## a-Al2O3 (7.2 OH/nm²), inhibitor layer of 1,2-ethanedithiol (bound by ethanedithiol + OH* → C2H5S2* + H2O), 1.11 nm² of surface per supercell
rev-vdW-DF2//r2SCAN+rVV10 results
remark: r2SCAN+rVV10 missed its lab check on layers' densities and losses; one patch of a glass that a learned potential made; the full layer is unfavourable at 200 °C and 100 Pa; the slab has a lower form
mean reaction energy of the molecules added between 1.8 and 2.7 per nm²: 0.18 eV
mean reaction energy of the molecules added between 2.7 and 3.6 per nm²: 0.52 eV

## the reaction CH3C(C)CH3* → CH3C(C)CH2* + H* on Al-terminated γ-TiAl(110)
r2SCAN+rVV10//rev-vdW-DF2 results
remark: the same calculation in rev-vdW-DF2 missed its lab check; the slab's lower magnetic state isn't used
Ea from the adsorbed reactant: 1.23 eV

## zircon-type HfSiO4, V_Si-H_i associate, charge state -3
r²SCAN results
remark: such values missed their lab check, which had only other elements; the frozen core may make Hf's shifts 10 to 20% too large
initial-state Hf 4f core-level binding energy shift relative to the pristine crystal for an atom 2.7 Å from the defect center: -1.43 eV
initial-state Hf 4f core-level binding energy shift relative to the pristine crystal for an atom 2.9 Å from the defect center: -1.70 eV
initial-state Hf 4f core-level binding energy shift relative to the pristine crystal for an atom 3.2 Å from the defect center: -0.94 eV
initial-state Hf 4f BE shift vs. the perfect crystal (avg. of 2 atoms, 3.6 Å from defect center): -1.54 eV
initial-state Hf 4f core-level binding energy shift relative to the pristine crystal for an atom 3.8 Å from the defect center: -1.50 eV

## MeCHO adsorbed on amorphous HfO2 with 6.7 OH per nm², adsorbed as the whole molecule, 0.84 per square nanometre
RPBE-D3//r2SCAN+rVV10 results
remark: not checked against measurements; one small patch, and a learned potential made the glass; a bond of the surface opens
adsorption energy E_ads (negative = exothermic): -0.79 eV

## gaseous W(NtBu)2(py)2Cl2, from the crystal with space group Pna21, 4 formula units per primitive cell
rev-vdW-DF2 results
dipole moment μ: 5.16 D
mean distance between bonded tungsten and chlorine atoms: 2.403 angstrom
mean distance between bonded tungsten and nitrogen atoms: 2.110 angstrom

## 4H-SiC, Ti_C, 4H phase, 1×10²⁰ cm⁻³ of off-center Ti_C(h) in the +2 charge state, akin to a vacancy-interstitial complex, without electron-phonon scattering
PBEsol (partly with r2SCAN force constants) + T-matrix and Boltzmann transport results
remark: the same calculation in r2SCAN missed its lab check on dopants that give free carriers; the defect's scattering is probably a little low; from a small supercell, whose images affect the defect strongly
average phonon-defect scattering rate at 2 THz due to force-constant changes only: 0.55 ns⁻¹
average phonon-defect scattering rate at 3 THz due to force-constant changes only: 3.7 ns⁻¹
average phonon-defect scattering rate at 4 THz due to force-constant changes only: 21 ns⁻¹
average phonon-defect scattering rate at 6 THz due to force-constant changes only: 130 ns⁻¹
average phonon-defect scattering rate at 8 THz due to force-constant changes only: 190 ns⁻¹
average phonon-defect scattering rate at 12 THz due to force-constant changes only: 210 ns⁻¹

## reaction IrH(PF3)4(g) + 9/2 H2O2(g) → Ir(s) + 4 POF3(g) + 5 H2O(g)
CCSD(T) with measured sublimation enthalpies results
ΔHr at 298 K: -16.15 eV

## w-Al0.67Sc0.33N:(Ca,O) with Ca substituting 2.08% of cations and O substituting 2.08% of anions, relaxed lattice parameters and positions (zero stress), one Al31Sc16CaN47O SQS, no configurational averaging
r2SCAN+rVV10 results
c-axis longitudinal acoustic velocity with piezoelectric stiffening: 8.71 km s⁻¹

## gaseous Sc(SiH3)2, name: bis(silyl)scandium
ωB97M-V//ωB97X-D3(BJ) results
remark: not checked against measurements
adiabatic ionisation potential (AIP) for forming the rearranged cation: 6.13 eV

## Si3H8* -> SiH3SiHSiH3* + H* on δ-Ni2Si(100) with Ni termination, in the b < a < c setting
harmonic transition-state theory on RPBE//rev-vdW-DF2 results
remark: an adsorbate has partly split; the barrier may be too low, as DFT didn't follow the whole path; it probably has a faster way to split
log10 kf(200 °C) in s⁻¹: 10.9
log10 kf(300 °C) in s⁻¹: 11.4
log10 kf(400 °C) in s⁻¹: 11.8

## amorphous InGaZnO4 with a low mass density of 4.75 g cm⁻³, Ga atom (bonded to 4 O at 1.83 to 1.89 Å), non-defective cell, melt-quench realization 8
HSE06 on r2SCAN geometries results
remark: such values missed their lab check; a learned potential made the glass
⁷¹Ga quadrupole coupling constant (C_Q): -18.5 MHz

## MoO(HCl)(NH)Cl adsorbed on Mo/N-terminated β-Mo2N(001)
rev-vdW-DF2 results
remark: some starts fell apart, so it may be short-lived
net Bader charge of the adsorbate: -1.09 e
work-function difference between the surface with and without the adsorbate, one adsorbate per 1.08 nm²: -0.26 eV
maximum harmonic vibrational wavenumber of the adsorbate: 3359 cm⁻¹

## gas-phase dissociative electron attachment e⁻ + c-C5F10 → C5F9⁻ (SMILES F[C]1C(F)(F)C(F)(F)C(F)(F)C1(F)F) + F, parent molecule: decafluorocyclopentane
B2GP-PLYP-D3(BJ)//ωB97X-D3(BJ) results
remark: not checked against measurements
thermochemical threshold Eth(0 K): 1.54 eV

## CH3CHCH* on W(110)
rev-vdW-DF2 results
remark: this method missed its lab check; some starts fell apart, so it may be short-lived
formation energy relative to CH4(g) and H2(g): 1.05 eV

## C3H3NS binding to [Ni(H2O)6]²⁺ in water (giving [Ni(C3H3NS)(H2O)5]²⁺ + H2O), ligand, in any protonation state: thiazole
LC-ωPBE-D3(BJ)/SMD//B3LYP-D4 with no outer waters results
remark: the same calculation in ωB97M-V/SMD missed its lab check; the method's mean absolute error on like measurements is 8.8 log units
log K for binding at 25 °C: 4.1

## gas-phase ion-pair formation e⁻ + AlCl(NHtBu) → Al(NHtBu)⁺ + Cl⁻ + e⁻
PBE0-D3(BJ)//ωB97X-D3(BJ) results
remark: not checked against measurements
thermochemical threshold Eth(0 K): 7.58 eV

## Cl-covered Au(111) (0.9 Cl atoms per nm² on the terrace), etch step *AuCl + *Cl → AuCl2(g) (the Au is an adatom, and takes Cl from the terrace), periodic surface cell, 1.16 nm² in area
rev-vdW-DF2//r2SCAN+rVV10 results
remark: not checked against measurements; the saddle may be that of another motion
activation energy barrier: 0.12 eV
Ea,rev (from the adsorbed products): 0.64 eV

## the aqueous cleavage of the Ge-H bond of Ge(SiH3)2F-H (a cluster model of SiGe) by water, 3 further explicit waters, in pure water, associative path
PBE0-D3(BJ)/SMD//B3LYP-D4 results
remark: this method missed its lab check; the change with temperature is unreliable; ωB97M-V's barriers for Ge and SiGe are far above those from measured etch rates
log₁₀(k_TST/s⁻¹) per bond (pure H₂O, 80 °C): -6.5
log₁₀(k_TST/s⁻¹) per bond (pure H₂O, 160 °C): -4.5

## the aqueous cleavage of the Zn-O bond of Zn(OH)(H2O)2-OIn(OH)2(H2O) (a cluster model of an oxide of In, Ga, Zn or Sn, such as IGZO or ITO) by F⁻, 3 further explicit waters, etchant at 1 mol/L, a path on which the metal first binds the new group
r2SCAN-D4/SMD//B3LYP-D4 results
remark: this method missed its lab check; the change with temperature is unreliable; the metal has fewer neighbors than in many solids, so may react far more easily than its film; the metal may hold too few waters; ωB97M-V's barriers on metals are below measured ones; forms with a further bridge, which can be much lower, were left out
log10(k_Eyring/s⁻¹) per bond at 80 °C with 1 mol/L etchant: 7.2

## Ti monomer on bare GaN(10-10)
transition-state theory on HSE06//r2SCAN+rVV10 with r2SCAN+rVV10's prefactor results
remark: the same calculation in r2SCAN+rVV10 missed its lab check on barriers; the adatom is metastable, as it's lower once it enters or rearranges the surface; assumes that the spin changes freely along the path
hop frequency per pathway in the easiest direction at 25 °C: 35 s⁻¹
hop frequency per pathway in the easiest direction at 100 °C: 6800 s⁻¹
hop frequency per pathway in the easiest direction at 250 °C: 2.7e+06 s⁻¹
hop frequency per pathway in the easiest direction at 400 °C: 7.6e+07 s⁻¹

## P occupying Si sites at the (211) twin boundary of C11b MoSi2, solute coverage of one atom per 0.85 nm²
RPBE results
remark: not checked against measurements
segregation energy at the most stable site, relative to a substitutional site in bulk MoSi2 (negative = favorable segregation): -0.41 eV

## gas-phase dissociative ionization e⁻ + InCl2(OMe) → InCl(OMe)⁺ + Cl + 2 e⁻
PBE0-D3(BJ)//ωB97X-D3(BJ) results
remark: not checked against measurements
thermochemical threshold Eth(0 K): 11.42 eV

## amorphous form of In2O3, O atom (bonded to 3 In at 2.03 to 2.13 Å) (the highest in coupling of 3 such), non-defective cell, melt-quench realization 4
HSE06 on r2SCAN geometries results
remark: such values missed their lab check; a learned potential made the glass
¹⁷O quadrupole coupling constant (C_Q): 6.26 MHz

## Σ31 (651)[-111] symmetric tilt grain boundary in bcc Mo
r²SCAN results
minimum Mo-Mo internuclear distance: 2.48 angstrom